1. NaGaO2 (Pbca), interstitial Na: r²SCAN binding energy Eb of one inserted Na atom -1.19 eV, ΔV on adding one Na atom 17.6 Å^3, insertion voltage for a single Na atom -1.19 V, Δμ_tot of the cell upon incorporation of a single Na atom 0.00 μ_B
2. triclinic Mg8Hg3ZnSe12 (23-1) (P1): r²SCAN surface energy γ 0.4 J/m²
3. TaW7 (P4/mmm), (102) surface: r²SCAN surface energy γ 3.7 J/m²
4. ZrPdSn (F-43m), neutral Pd vacancy, Pd-rich: r2SCAN+rVV10 formation enthalpy 2.7 eV
5. orthorhombic Ga4SnO7 (111) (Pmn21): r²SCAN surface energy γ 1.0 J/m²
6. Ag2Zn2TeO6 (C2/m), neutral O vacancy: r²SCAN total magnetic moment change ΔM upon vacancy formation 0.00 μ_B
7. tetragonal Y4NS3 (I4/mmm): r²SCAN K0 104 GPa
8. monoclinic BaAs2S4 (Cc): DD-RSH-CAM with spin-orbit coupling calculated bandgap difference (lowest direct − fundamental, DD-RSH-CAM) 0.08 eV